Calculated properties

crystal  case  method  remark  energy of formation from the perovskites, 0.5 CaTiO3 + 0.5 SrHfO3 [meV per formula unit]
perovskite CaTiO3 with 4 Ca replaced by Sr and 4 Ti by Hf in a supercell of 8 formula units  single SQS, relaxed to zero stress  PBEsol  not checked against measurements; the perovskite cell's tilts and polarity may come from its cation order  112.6